RbCuTe$_3$ (C2/c), (0 0 1) surface, 7.7-Å-thick slab by HSE => theoretical smallest valence-to-conduction band gap at the same k-point 0.802 eV